Calculated properties

Calculations on a surface W atom (bonded to H and 10 W; level with the adsorbate-free surface's top heavy atom; one of 2 alike) beside the adsorbed product of the step SiH3(NiPr2) → SiH3* + NiPr2* on bare W(110) (coverage 0.88 per nm²) with PBEsol ΔSCF on r2SCAN+rVV10 geometries (remark: its lab check passed, but had no case like this; the product may have lower forms) yield a core-level W 4f7/2 binding energy (from the Fermi level, calibrated to one measured line) of 31.08 eV and a core-level W 4f7/2 binding-energy shift (relative to the substrate's own line) of -0.31 eV.